According to MACE-MPA-0 (machine-learned potential), Zn₇Hf₆ in #166 has a bulk modulus K of 106 GPa. At the DFT (PBEsol) level, Ca5Cd in C2/m shows a bulk modulus K of 20 GPa. According to DFT (PBEsol), PdPtB in Cm has a bulk modulus K of 222 GPa. According to DFT (PBEsol), AlRhTa₄ in #97 has a bulk modulus K of 212 GPa. According to MACE-MPA-0 (machine-learned potential), Hf₆CSb in #148 has a bulk modulus K of 126 GPa. At the SevenNet-0+D3(BJ) (machine-learned potential) level, ZnIn₂Se₄ (zinc indium selenide) in #160 shows a bulk modulus K of 38 GPa. According to PET-OMat-S (machine-learned potential), MoFeSe₄ in #13 has a bulk modulus K of 97 GPa. According to r2SCAN+D3(BJ), Bi₂SSe₂ in #160 has a bulk modulus K of 35 GPa. At the DFT (PBEsol) level, Ag₅Mn₃ in #10 shows a bulk modulus K of 111 GPa. According to MACE-MPA-0 (machine-learned potential), BiIn₂Au₈ in #2 (remark: doubtful) has a bulk modulus K of 85 GPa. According to MACE-MPA-0 (machine-learned potential), Pd₁₂V₂NbTi in #139 has a bulk modulus K of 180 GPa. According to PET-OMat-S (machine-learned potential), Nb3VCr2Co2 in Cmcm has a bulk modulus K of 186 GPa.